According to DFT (LDA), BiAlO₃ in its perovskite form (R3c phase, no external stress, a ≤ b ≤ c in pseudocubic notation) (remark: this method missed its lab check) has a cell parameter a of 3.770 Å, a b-axis lattice constant of 3.770 Å, a unit cell parameter c of 3.770 Å and a formula unit volume V_fu of 53.59 Å^3. At the DFT (LDA) level, polar orthorhombic (Pca21) Hf0.5Zr0.5O2 with Y on 6.25% of the cation sites and compensating vacancies on 1.56% of the O sites (clamped to the polar phase's (001) plane at +2% biaxial strain, in its own lowest orientation, one quasi-random Hf15Zr15Y2O63 cell) (remark: not checked against measurements) shows a calculated bandgap (counting any defect levels) of 3.40 eV. At the rev-vdW-DF2//r²SCAN+rVV10 level, the reaction O-H* + O-ZnMe* → (O)2Zn* + CH4 (later ligand exchange; following O-H* + ZnMe2 → O-ZnMe* + CH4; the grafted Zn is bonded to one O of the surface) on amorphous SiO₂ surface with an OH density of 4.1 nm⁻² (periodic surface cell, 1.45 nm²) (remark: not checked against measurements; may be largely strain; one patch of a glass that a learned potential made) shows an energy of reaction to the separated products of 0.11 eV, an energy change of reaction up to the adsorbed products of 0.03 eV and a desorption energy of the volatile product of 0.08 eV. At the r²SCAN on r²SCAN+rVV10 geometries level, a surface O atom (bonded to 2 Al; accepting an H bond from N; 2.3 Å below the adsorbate-free surface's top heavy atom) beside reacted Hf(NEtMe)4 (turned into C12H33HfN4 (with H from the slab, on O)) on amorphous Al2O3 with 7.2 OH per nm² (coverage 0.45 per nm²) (remark: one small patch, and a learned potential made the glass; the surface is metastable, as it has a lower form; other products may be lower) shows a Q_Bader of O (ground state) of -1.62 e and a Bader atomic charge q(O) in the core-hole final state, hole charge counted of -0.91 e. At the RPBE level, Ru_3 on θ-TaN(0001) terminated by 1 ML NH at the next N sites (non-reacted adsorption configuration) (remark: the same calculation in r2SCAN+rVV10 missed its lab check; rests on an intact structure that is metastable against reacting with the surface; an idealized termination) shows an energy of the heaped or upright form less the flat-lying form of -1.68 eV. At the DFT (r2SCAN) level, a Ga atom (bonded to 4 O at 1.82 to 1.89 Å) in non-crystalline In–Ga–Zn oxide with [In]:[Ga]:[Zn] = 5:1:3 (sample 3, generated by quenching, no defect introduced) (remark: such values missed their lab check; a learned potential made the glass) shows a ⁷¹Ga C_Q of 13.9 MHz and an asymmetry η_Q of the quadrupole coupling tensor of 0.05. At the DFT (r2SCAN) level, a near-interfacial As DB site (backed by one In and two Ga) with hydrogen added to it in the Al₂O₃/In₀.₅Ga₀.₅As(110) heterostructure (lower In₀.₅Ga₀.₅As (110) face against Al₂O₃, interface 2, 1.0 Å into In₀.₅Ga₀.₅As) (remark: one site in one model; one charge is only metastable; a lower structure may be missing; the same calculation in HSE06 missed its lab check) shows a thermodynamic charge-state transition energy (0/-1) from the valence band top of In₀.₅Ga₀.₅As of 1.14 eV. According to ωB97M-V//ωB97X-D3(BJ), the gas-phase dissociation SiMe3(SH)⁺ → SiMe2(SH) + CH3⁺ (remark: not checked against measurements) has a dissociation energy (T = 0 K) of 4.70 eV. According to DFT (r2SCAN), tetragonal V₃B₂ (space group P4/mbm, No. 127) (remark: not checked against measurements) has an open-sheet share of the Fermi surface area of 79 % and a contribution of closed hole sheets to the total Fermi surface area of 19 %. According to PBEsol ΔSCF on HSE06 geometries, a Si atom (bonded to 1 H at 1.49 Å, 1 O at 1.64 Å and 2 Si at 2.32 to 2.47 Å; bonded to the added H; 1.5 Å into the Si from the interface) at interstitial H (charge 0; spin moment 1 μB; 1.9 Å into the Si from the interface) in a stack of SiO₂/Si(001) (model 2) (remark: atoms' shifts narrowly missed their lab check; one small model of the interface; the frozen core made Si's shifts 12% too large in test molecules) has an initial-state contribution to the Si 2p core-level shift relative to the mean line position inside the defect-free Si of 0.56 eV and a core-hole relaxation contribution to the Si 2p photoelectron binding-energy shift, with zero at the mean line inside the defect-free silicon of 0.38 eV. According to r²SCAN on HSE06 geometries, a complex of a C-site vacancy and a Ti substitutional on Si in 4H-silicon carbide (4H polytype, charge -1, spin 1/2, on the hexagonal site of C and the quasi-cubic site of Si, about Cs symmetry, nucleus: Si with 3 C at 1.90 to 1.91 Å and 1 Ti at 2.63 Å, 2.63 Å from the atom with the most spin) (remark: the isotropic part lacks core polarization) has a ²⁹Si isotropic hyperfine coupling constant of 35.2 MHz and a ²⁹Si anisotropic hyperfine parameter b (with A∥ = a + 2b) of 1.79 MHz. At the transition-state theory on r²SCAN+rVV10 level, the etch step (*Ge)(*GeH)(*Si)Si(OH) + HCl(g) → (*Ge)(*GeH)SiCl(OH) + *SiH (HCl breaking the Si-Si back bond) on (OH + H)/Si₀.₅Ge₀.₅(100) (one Si–OH and one Ge–H per dimer, alternate sides of the row) (target Si bound before the step to O at 1.66 Å, another Si at 2.36 Å and two Ge neighbours at 2.40 and 2.47 Å, 2.36 Å bond severed, in-plane cell area 1.22 nm²) (remark: this method missed its lab check on barriers; a lower path may exist; one random arrangement of the alloy) shows a log10 of the reaction rate per free site in s⁻¹ from the gas phase at 1 Torr and 25 °C of -12.0, a log10 of the reaction rate per free site in s⁻¹ from the gas phase at 1 Torr and 250 °C of -5.9, a log10 of the reaction rate per free site in s⁻¹ from the gas phase at 1 Torr and 600 °C of -2.5, a log₁₀[k(25 °C)/s⁻¹] for reaction from the adsorbed complex of -9.3, a log₁₀[k(250 °C)/s⁻¹] for reaction from the adsorbed complex of 0.0 and a log₁₀[k(600 °C)/s⁻¹] for reaction from the adsorbed complex of 5.0.